## rhombohedral TlCu<sub>2</sub>AsCl<sub>6</sub> [R-3, #148]
r2SCAN+rVV10 results
electron mass (in the ab plane): 0.57 m_e
electron mass (along c): 1.0 m_e

## monoclinic La<sub>2</sub>NiSn<sub>3</sub> [Cm, #8]
r²SCAN results
electrons per atom (filled shells, Sn 5s): 1.4
band centre from the Fermi level (filled shells, Sn 5s): -7.47 eV
electrons per atom (filled shells, Sn 5p): 2.7
band centre from the Fermi level (filled shells, Sn 5p): -2.55 eV